DFT results

| formula | space group | case | theory | remark | result |
|---|---|---|---|---|---|
| Si (elemental silicon) | Fd-3m, No. 227 | strained along the (100) plane normal, no lateral cell relaxation | r2SCAN meta-GGA | - | dilatation at 18% applied strain in tension 18.0 %; dilatation at 21% applied strain in tension 21.0 %; dilatation at 24% applied strain in tension 24.0 %; dilatation at 27% applied strain in tension 27.0 %; dilatation at 30% applied strain in tension 30.0 %; dilatation at 33% applied strain in tension 33.0 % |
| hydroxylated (001) surface of monoclinic ZrO2, bearing 7.5 bridging OH groups per square nanometre | - | reaction O-H* + AlMe2Cl → O-AlMeCl* + CH4 (first ligand exchange), 1.07 nm² slab cell | transition-state theory on r²SCAN+rVV10 | this method missed its lab check on barriers | log10(k/s⁻¹) from the adsorbed state at 100 °C 4.4; log10(k/s⁻¹) from the adsorbed state at 200 °C 6.2; log10(k/s⁻¹) from the adsorbed state at 300 °C 7.3; log10(k/s⁻¹) from the adsorbed state at 400 °C 8.1 |
| cubic Dy2O3 | - | C on Dy's site, on the 24d site with 6 O neighbours at a mean 2.28 Å | r2SCAN meta-GGA | - | carbon Bader net charge at a total defect charge of +1 2.30 e; carbon Bader net charge at a total defect charge of -1 1.12 e; carbon Bader net charge at a total defect charge of -2 0.49 e; carbon Bader net charge at a total defect charge of -3 -0.13 e |
| beta-gallium sesquioxide | C2/m, No. 12 | Ti dopant on a Ga site (TiGa), Ga(oct) site, q = +1, N_def = 1×10²⁶ m⁻³, 300 K, relaxation-time approx., no scattering by free electrons or holes | HSE06 (partly with r²SCAN force constants) + T-matrix and Boltzmann transport | the same calculation in r2SCAN missed its lab check on dopants that give free carriers; the defect's scattering is probably a little low; the change in the bonds probably reaches beyond the atoms calculated | ν at 50% cumulative κ_L 2.2 THz; phonon MFP Λ at κ_cum/κ_L = 50% 76 nm |
| vacancy-compensated Sr-doped Pca2₁ ZrO2, Sr on 3.12% of cation sites and vacancies on 1.56% of O sites | - | (001) layer strained biaxially by +1%, random alloy modelled by a single Zr31SrO63 SQS, no domain walls, long axis as 1 and polarization direction as 3, fluorite taken as the nonpolar reference | DFT-LDA | not checked against measurements | C11 347 GPa; C22 362 GPa; C33 342 GPa; C23 117 GPa; C13 113 GPa; C12 133 GPa |
| C | Fd-3m | Pt on C's site, charge -1, 3 unpaired electrons, no free-carrier scattering, 1e20 defects/cm³, 300 K, relaxation-time approximation | r²SCAN + T-matrix and Boltzmann transport | this method missed its lab check on dopants that give free carriers; leaves out scattering by the defect's spin or reorientation | ν at 50% cumulative κ_L 13 THz; phonon MFP Λ at κ_cum/κ_L = 50% 140 nm |
| polar orthorhombic (Pca21) Hf0.5Zr0.5O2 with Be on 3.12% of the cation sites and compensating vacancies on 1.56% of the O sites | - | stress-free, one quasi-random Zr16Hf15BeO63 cell, single domain, axis 1 the long one and 3 along the polarization as counted from fluorite | r²SCAN+rVV10 | not checked against measurements | 33 component of the piezoelectric stress tensor e -1.37 C/m²; 31 component of the piezoelectric stress tensor e -1.37 C/m²; 32 component of the piezoelectric stress tensor e -1.54 C/m²; 15 component of the piezoelectric stress tensor e -0.20 C/m²; 24 component of the piezoelectric stress tensor e 0.68 C/m² |
| the reaction CH3CHOH* → CH3CHO* + H* on Ir(111) | - | - | RPBE//rev-vdW-DF2 | not checked against measurements | reaction energy with each species adsorbed separately 0.10 eV |